{"compound": "HfCrRh14", "space_group": "No. 123", "method": "r²SCAN", "states at Fermi level with spin-orbit coupling [per eV per atom]": 1.07, "cohesive energy with spin-orbit coupling [eV/atom]": 5.40}
{"compound": "Na3MnCr2S6", "space_group": "No. 12", "method": "HSE", "calculated least direct gap [eV]": 0.93}
{"compound": "GdBN2", "space_group": "No. 167", "method": "r²SCAN", "volume [Å³ per atom]": 11.5}
{"compound": "ThCo2SiC", "space_group": "No. 63", "method": "r²SCAN", "nearest neighbours (Co–C) [Å]": 1.81, "nearest neighbours (Co–Si) [Å]": 2.40, "nearest neighbours (Th–C) [Å]": 2.64}
{"compound": "Sr2PdAu3", "space_group": "No. 25", "method": "r²SCAN", "reflectance (450 nm) [%]": 37, "reflectance (550 nm) [%]": 41, "reflectance (633 nm) [%]": 41, "reflectance (650 nm) [%]": 41}
{"compound": "LaNiRhP2", "space_group": "No. 129", "method": "r²SCAN", "wavelength (dip in reflectance) [nm]": 720, "reflectance (dip in reflectance) [%]": 47}
{"compound": "aurivilliusite (Hg2OI)", "method": "r²SCAN+SOC", "valence spin splitting [meV]": 0.00, "valence spin splitting coefficient α [eV Å]": 0.00, "conduction spin splitting [meV]": 0.00, "conduction spin splitting coefficient α [eV Å]": 0.00}
{"compound": "Sr3Mg4Ge4", "space_group": "No. 71", "method": "r²SCAN", "states at the Fermi level per eV per atom of its element (Sr 4d)": 0.14, "states at the Fermi level per eV per atom of its element (Ge 4s)": 0.012, "states at the Fermi level per eV per atom of its element (Ge 4p)": 0.11}
{"compound": "Na3LiFeH6", "space_group": "No. 166", "method": "r²SCAN", "r2SCAN gap without the coupling [eV]": 1.79}
{"compound": "C14H8Br2O2", "space_group": "No. 18", "method": "r²SCAN+SOC", "valence spin splitting [meV]": 0.00, "conduction spin splitting [meV]": 0.00}
{"compound": "Ba2SrIn2Bi4", "space_group": "C2/m", "method": "r²SCAN+rVV10", "mean Bader charge (Ba) [e]": 1.28, "mean Bader charge (Sr) [e]": 1.35, "mean Bader charge (In) [e]": 0.13, "mean Bader charge (Bi) [e]": -1.04}
{"compound": "Y3Rh2IrIn3", "space_group": "No. 189", "method": "r²SCAN", "formation energy [eV per atom]": -0.81}
{"compound": "FrK2Ag3Bi2", "space_group": "No. 166", "method": "r²SCAN shifted to the HSE06 gap+SOC", "calculated onset above band gap [eV]": 0.13, "onset of direct absorption at 10 per μm [eV]": 1.79, "direct absorption at 589 nm [per μm]": 30, "efficiency of an ideal solar cell 0.5 μm thick by direct absorption [%]": 28.4}
{"compound": "MgCuGa", "space_group": "Imma", "method": "r²SCAN", "plasma frequency [eV]": 6.18, "rms Fermi velocity [×10⁵ m/s]": 9.50, "resistivity times mean free path [×10⁻¹⁶ Ω m²]": 13.1, "lowest plasma frequency [eV]": 5.68, "highest plasma frequency [eV]": 6.70, "resistivity times mean free path along best axis [×10⁻¹⁶ Ω m²]": 11.0}
{"compound": "wurtz-stannite Cu2CdSiS4", "method": "r²SCAN", "elastic constant (C11) [GPa]": 125, "elastic constant (C12) [GPa]": 62.7, "elastic constant (C13) [GPa]": 54.6, "elastic constant (C22) [GPa]": 116, "elastic constant (C23) [GPa]": 49.3, "elastic constant (C33) [GPa]": 151}
{"compound": "Cd2OS", "space_group": "No. 122", "method": "r²SCAN", "hole mass (in the ab plane) [m_e]": 1.7, "hole mass (along c) [m_e]": 0.61}